Crystal; Symmetry; System; Theory; Remark; Result
NaLi3MnN3; No. 148; -; r2SCAN + spin-orbit coupling; -; "magnetic anisotropy constant 0.0095 MJ/m³; magnetic anisotropy energy 0.0051 meV per magnetic atom"
IrPdPt2; No. 123; Ir-193 Mossbauer data; r2SCAN; -; "quadrupole splitting (Ir) 0.15 mm/s; field gradient Vzz (Ir) 0.95 ×10²¹ V/m²; field gradient's asymmetry (Ir) 0.00"
TlFe2SnCl8; No. 1; -; r2SCAN+U+rVV10; -; "electron density of states mass 21 m_e; effective density of conduction states at 300 K 2.5e+21 per cm³; distance to the next conduction band of its spin 0.01 eV; hole mass 9.5 m_e; hole density of states mass 5.8 m_e; effective density of valence states at 300 K 3.5e+20 per cm³"
VCrMn2; No. 123; -; r2SCAN + spin-orbit coupling; -; "magnetic anisotropy constant -0.012 MJ/m³; magnetic anisotropy energy -0.0011 meV per magnetic atom"
VMnRuIr; No. 216; -; r2SCAN + spin-orbit coupling; -; "orbital moments (spins along [1 −1 1], Mn) 0.030 μB; orbital moments (spins along [1 −1 1], Ru) 0.011 μB; orbital moments (spins along [1 −1 1], Ir) 0.020 μB; orbital moments (spins along [110], V) 0.011 μB; orbital moments (spins along [110], Mn) 0.032 μB"
Hf3Fe2In; No. 123; -; r2SCAN; -; "magnon bandwidth 388 meV; spin wave stiffness 1630 meV Å²; exchange stiffness 9.5 pJ/m"
KBaPO4; No. 62; holes; HSE06 + spin-orbit coupling; The holes are so heavy that they may hop rather than move in bands, which the calculation assumes; highest power factor over relaxation time (900 K) 17 ×10¹⁰ W/(m K² s)
non-crystalline Si40N40O20 (at.%); -; F dopant on a N site, mean over sites; HSE06; "this method failed its lab check in oxides; a learned potential made the glass"; "transition level above valence band (+2/+1) 2.04 eV; transition level below conduction band (+2/+1) 2.64 eV"